Calculated properties

Si, Pt-Se pair (Pt_Si–Se_Si), charge +1, spin 1/2, about C1 symmetry, nucleus: Si with 4 Si at 2.35 to 2.36 Å, 5.97 Å from the atom with the most spin | r2SCAN on HSE06 geometries (remark: sensitive to the k-mesh; rough, as it's sensitive to the k-mesh; the isotropic part lacks core polarization) | Fermi-contact hyperfine coupling a for silicon-29 -26.5 MHz | ²⁹Si anisotropic hyperfine parameter b (with A∥ = a + 2b) -3.63 MHz